Formula	Symmetry	System	Method	Remark	Result
aqueous [VO(NH2OH)(H2O)4]²⁺	-	distorted octahedral, doublet, ligand bound by 1 O on N, protonated at amine N; ligand, in any protonation state: hydroxylamine	B3LYP-D4/C-PCM with no outer waters	-	bond length from V to the ligand's O on N 1.936 Å; bond length R(V–O<sub>oxo</sub>) 1.582 Å; shortest V–OH2 bond length 2.053 Å; length of the longest vanadium–water bond 2.264 Å
H-covered Ge(110) with one adatom bound to each topmost Ge	-	etch step (*Ge)(*GeH)Ge(OH)2 + HF(g) → (*GeH)GeF(OH)2 + *GeH (HF breaking the Ge-Ge back bond; once the site has reacted with 1 H2O), A<sub>cell</sub> = 1.36 nm²	r2SCAN+rVV10	its k-points omit Γ, so the gap may be too wide	position of the slab's highest filled level prior to reaction, with the vacuum level set to zero -5.01 eV; slab conduction band minimum (CBM) including surface states, relative to vacuum, before reaction -2.98 eV
MoO<sub>3</sub> model cluster MoO<sub>2</sub>(OH)-OMoO<sub>2</sub>OH at the second intermediate of its molybdenum–oxygen bond cleavage by H<sub>3</sub>PO<sub>4</sub> in aqueous medium	-	no further explicit waters, etchant at 1 mol/L, a path on which the metal first binds the new group; at this point: with the bond whole and a new group other than water on the metal	ωB97M-V/SMD//B3LYP-D4	-	bond order (Wiberg) of the Mo–O linkage to the departing fragment 0.10; central Mo atomic charge (IAO) 1.94 e; IAO partial charge of the leaving oxygen atom -0.80 e
zinc-blende gallium phosphide	-	defect pair of a zinc substitutional on gallium and an oxygen substitutional on phosphorus, charge -1, spin 1/2, about Cs symmetry, nucleus: P with 4 Ga at 2.36 to 2.37 Å, 6.0 Å from the atom with the most spin, mean of 2 alike	DFT-HSE06	this charge is never the stable one; the isotropic part lacks core polarization	³¹P principal hyperfine coupling constant (smallest in magnitude) 62.0 MHz; median-magnitude eigenvalue of A(³¹P) 63.4 MHz; largest-magnitude principal value of the ³¹P hyperfine tensor 77.9 MHz
an O vacancy near the interface of Al2SiO5 on GaN(0001)	-	3.3 Å into the amorphous Al2SiO5 from interface 2, the N face, (000-1), of GaN against Al2SiO5, at a site bonded to 1 Al + 1 Si	DFT-HSE06	one site in one model; a nearby site is lower; a lower state of another sort isn't counted; includes a wider rearrangement of the stack; a lower structure may be missing; this method missed its lab check	energy of the +2/0 transition level relative to the valence-band edge of GaN 2.69 eV; (+2/0) charge transition level below the CBM of GaN 0.52 eV; +2/0 CTL referenced to the VBM of amorphous Al<sub>2</sub>SiO<sub>5</sub> 3.59 eV; depth of the (+2/0) defect level below the conduction band edge of amorphous Al<sub>2</sub>SiO<sub>5</sub> 2.12 eV
zinc orthostannate (Zn<sub>2</sub>SnO<sub>4</sub>)	P4<sub>1</sub>22	sodium substitutional on tin, μ<sub>i</sub> = μ<sub>i</sub>(pure element) for every species	rev-vdW-DF2 with HSE06 band edges	not checked against measurements	formation energy (E<sub>F</sub> = E<sub>g</sub>/2) 5.59 eV; favored charge state for the Fermi level at the gap center -1 e
indium gallium oxide (amorphous, 2 In per 1 Ga)	-	O atom (bonded to 4 In at 2.17 to 2.24 Å), quenched sample no. 3, free of defects	DFT-r2SCAN	such values missed their lab check; a learned potential made the glass	¹⁷O quadrupolar coupling constant C_Q -2.96 MHz; η<sub>Q</sub> 0.40
MgAl2O4	Fd-3m	cleavage on the (100) plane, spinel structure, cut between atomic planes 0.90 Å apart, with O outermost on one side and Mg on the other	DFT-r2SCAN	-	maximum local magnetic moment at a rigid opening of 3.6 Å 0.18 Bohr magnetons
product complex of the gas-phase protolysis NiCp(NO) + HI → NiI(NO) + CpH	-	spin multiplicity 1	ωB97X-D3(BJ)	spin-contaminated	Ni–C distance (bond broken in the reaction) 2.09 Å; Mayer bond index of the Ni-C bond that the reaction cleaves 1.02; H–I distance (bond broken in the reaction) 3.24 Å; Mayer bond index of the H-I bond that the reaction cleaves 0.00; Ni-I internuclear distance for the bond formed in going from reactants to products 2.45 Å; Mayer bond order (MBO) of the Ni–I bond created during the reaction 0.88
Cl-terminated Si<sub>0.5</sub>Ge<sub>0.5</sub>(100)-(2×1) (one Cl per dimer atom)	-	surface Ge atom (bonded to Cl and 2 Si, and to O of the adsorbate; 2.1 Å below the adsorbate-free surface's top heavy atom) beside reacted RuO4 (split into O2Ru (on Ge and Si), O (on Ge and Si) and O (on Si)), adsorbed at an areal density of 0.82/nm²	HSE06 ΔSCF on r2SCAN+rVV10 geometries	its lab check passed, but had no case like this; one random arrangement of the alloy; a 3p hole stands in for the 3d one; other products may be lower	Ge 3d5/2 core-level binding energy (CLBE, from the surface's pre-adsorption vacuum level, aligned to one measured peak) 36.32 eV; ΔE<sub>B</sub>(Ge 3d5/2) relative to the substrate line 1.21 eV
rock-salt SrO with 1 Ba for Sr in 16 formula units	-	stress-free, space group Im-3m	DD-PBE0 on r2SCAN+rVV10 geometries	not checked against measurements	theoretical energy gap 5.36 eV
hydroxylated MgO(111), with 13.1 bridging OH per nm²	-	reaction O-H* + O-Mg(OH)* → (O)2Mg* + H2O (condensation; following O-H* + MgCp2 → O-Mg(C5H5)* + CpH and then O-Mg(C5H5)* + H2O → O-Mg(OH)* + CpH; the grafted Mg is bonded to one O and two OH of the surface), A<sub>cell</sub> = 0.91 nm²	HSE06-D3(BJ)//r2SCAN+rVV10	-	theoretical thin-slab band gap including surface states before the reaction 3.86 eV; ε<sub>HOMO</sub> of the starting slab relative to the vacuum level -5.79 eV; lowest unoccupied orbital energy of the unreacted slab on the vacuum scale -1.92 eV
the reaction SiHN(C(CH3)(NCH3))(CH3)* → Me-amd* + SiH* on Co/Si-terminated CoSi2(110)	-	Me-amd: N,N'-dimethylacetamidinate	harmonic transition-state theory on rev-vdW-DF2	this method missed its lab check on barriers; the barrier may be too low, as DFT didn't follow the whole path; an earlier saddle may be higher	log10 of the forward rate constant in s⁻¹ at 200 °C 9.9; log10 of the forward rate constant in s⁻¹ at 300 °C 10.5; log10 of the forward rate constant in s⁻¹ at 400 °C 10.9; log10 of the site-normalized backward rate constant in s⁻¹ at unit coverages, 300 °C 4.4
InGaZnO4	P2/m	Re on Ga's site, Ga and Zn ordered in rows, charge +2, spin 1, about Cs symmetry, nucleus: In with 6 O at 2.13 to 2.25 Å, 3.69 Å from the atom with the most spin, mean of 2 alike	DFT-HSE06	the isotropic part lacks core polarization	principal ¹¹⁵In hyperfine coupling constant of smallest magnitude 26.7 MHz; indium-115 hyperfine tensor eigenvalue with the second-largest absolute value 27.0 MHz; A(¹¹⁵In) principal value (largest in magnitude) 33.0 MHz
HfO<sub>2</sub> on (001) germanium	-	Ge atom (bonded to 1 F at 1.72 Å, 1 O at 1.85 Å and 2 Ge at 2.46 to 2.50 Å; bonded to the added F; 0.6 Å into the Ge from the interface) at a Ge dangling bond (backed by two Ge and one O) with added F (charge 0; 0.2 Å into the amorphous HfO2 from the interface) in a stack	HSE06 ΔSCF	atoms' shifts narrowly missed their lab check; one small model of the interface	ΔE<sub>B</sub>(Ge 2p) relative to the same atom in the defect-free system 0.62 eV
Ba+Ta co-substituted ZrO<sub>2</sub> with the tetragonal P42/nmc structure (cation-site fractions: 6.25% Ba, 12.5% Ta)	-	no applied stress, one SQS realization with cell contents Zr<sub>26</sub>Ta<sub>4</sub>Ba<sub>2</sub>O<sub>64</sub>	DFT (LDA)	the same calculation in r2SCAN+rVV10 missed its lab check; the tetragonal cell is distorted, and is tetragonal only on average	relative energy with respect to the ferroelectric Pca2_1 phase -17.7 meV per formula unit
surface reaction cyclo[CH(CH<sub>3</sub>)CH<sub>2</sub>CH<sub>2</sub>CH<sub>2</sub>CH<sub>2</sub>](ads) → cyclo[C(CH<sub>3</sub>)CH<sub>2</sub>CH<sub>2</sub>CH<sub>2</sub>CH<sub>2</sub>](ads) + H(ads) on ScSi(010) with Sc/Si termination (cell with c < a < b)	-	-	RPBE//rev-vdW-DF2	the reactant is unbound in this method, so this means little	activation energy (E<sub>a</sub>) relative to the adsorbed reactant state 1.46 eV
a 4-atom Pt cluster on bare RuAl(110)	-	lowest form found, unreacted with the surface	RPBE	the same calculation in r2SCAN+rVV10 missed its lab check; a larger cell may hold a lower, longer shape	energy gain per atom on clustering of isolated adatoms (positive if clustering is favorable) 0.06 eV; E<sub>detach</sub> (one atom to an isolated adatom) -0.11 eV; excess energy per atom relative to the bulk metal -0.09 eV; mean adsorption energy per atom relative to free atoms (positive = exothermic) 4.92 eV; energy required to break up into separate 2- and 2-atom clusters on the surface 0.29 eV
cubic cadmium telluride	-	gold substitutional on cadmium, total magnetization (μB): 1 for q = 0, 0 for q = -1	DFT-HSE06	such barriers missed their lab check, and real ones can be far lower	ΔE<sub>b</sub> for electron capture, q = 0 (classical, from potential energy curves along the configuration coordinate) 1.38 eV; Marcus-theory energy barrier to electron capture, initial charge 0 2.02 eV; Marcus barrier for valence-band hole capture by the -1 charge state 0.08 eV
Mg cluster with 3 atoms on Ir(111)	-	lowest-lying isomer found, unreacted with the support	RPBE	the same calculation in r2SCAN+rVV10 missed its lab check	energy gain per atom on clustering of isolated adatoms (positive if clustering is favorable) -0.04 eV; E<sub>detach</sub> (one atom to an isolated adatom) 0.02 eV; excess energy per atom relative to the bulk metal -0.82 eV; mean adsorption energy per atom relative to free atoms (positive = exothermic) 2.15 eV
purple plague (AuAl<sub>2</sub>)	Fm-3m	vacancy-mediated vanadium diffusion, substitutional on the Al site, paired with V_Al	RPBE on r2SCAN geometries	the same calculation in r2SCAN missed its lab check	extrinsic diffusion activation energy (fixed vacancy concentration) 0.73 eV
WO<sub>2</sub> adsorbed on the silicon-terminated (112) face of tetragonal WSi<sub>2</sub> already covered with 12.9 oxygen atoms per square nanometer	-	slab cell with a surface area of 1.24 nm²	r2SCAN+rVV10//rev-vdW-DF2	the same calculation in rev-vdW-DF2 missed its lab check on clean surfaces; the surface itself rearranges; the layer rearranges into a higher form than its reference, and a lower one may exist; may include a further rebuilding of the surface; the clean surface was searched harder than the layer	adsorption energy relative to that on the clean surface (positive = destabilized) 1.20 eV
amorphous In-Ga-Zn oxide (In:Ga:Zn = 10:1:1)	-	O atom (bonded to 2 In and 1 Ga; 3.32 Å from the defect) at an O vacancy (charge +2; the missing O was bonded to 2 In and 1 Zn; nearest metals Zn at 1.9 Å, In at 2.2 Å, In at 2.3 Å, In at 3.2 Å and In at 3.5 Å)	DFT-r2SCAN	such values missed their lab check; a learned potential made the glass	¹⁷O quadrupolar coupling constant C_Q 4.13 MHz; η<sub>Q</sub> 0.37
supported Mn_3 cluster on bare GaAs(110)	-	no chemical reaction with the support	r2SCAN+rVV10	this method missed its lab check; may include a change of the surface itself; an atom lies within the surface; rests on an intact structure that is metastable against reacting with the surface	energy change on going from the flat-lying to the heaped or upright form 0.22 eV